Simulation summary

Hg3Zn3SSe5 (space group P3m1), (0001) plane strained biaxially by +1.2%
functional: HSE12s
calculated smallest direct gap: 0.689 eV

MgLa2Te4 (space group R-3m)
functional: DD-r²SCANH
calculated smallest direct gap: 2.658 eV

SrMgNi2Si2 (space group P-3m1), at the lattice parameters of SrMgPt2Si2
functional: GGA-PBEsol
density of states within about 0.2 eV of the Fermi level: 0.486 states/eV per atom

CBr4N2S3 (space group Pna21)
functional: r²SCAN+D3(BJ)
lattice constant a: 7.589 Å
lattice constant b: 12.37 Å
lattice constant c: 10.11 Å
density: 3.192 g/cm³
mean distance to the nearest neighbour: 1.892 Å
shortest distance from Br to its first shell of neighbours: 2.216 Å

tetragonal SrTiO3 (space group I4/mcm), +1.5% biaxial strain in the (110) plane, other dimensions held
functional: rigid-ion Morse (force field)
remark: doubtful
energy relative to the unstrained cell: 6.117 meV/atom
mean in-plane stress, positive in tension: 5.194 GPa

TaCu3 (space group Fm-3m)
functional: r²SCAN
volume: 13.0 Å³/atom

Ga2TeSe2 (space group P1), +1.2% biaxial strain in the (001) plane
functional: GLLB-SC
hole mass (harmonic mean over directions): 0.387 m_e

CPb3 (space group Pmmn)
functional: LDA
density of states within about 0.2 eV of the Fermi level: 0.448 states/eV per atom

Y3Rh2Au (space group P4/mmm)
functional: HSE
calculated band gap: 0.00 eV

RbYbSe2 (space group R-3m), (0001) plane strained biaxially by +1%
functional: CAM-B3LYP
remark: 4f levels left out
calculated smallest direct gap: 6.358 eV

CrPSe3 (space group C2/m)
functional: rev-vdW-DF2
net magnetic moment: 0.55 μB/atom

Sn2BiScSe2S3 (space group Cm), +1.2% biaxial strain in the (001) plane
functional: GGA-PBEsol
mean electron effective mass: 0.23 m_e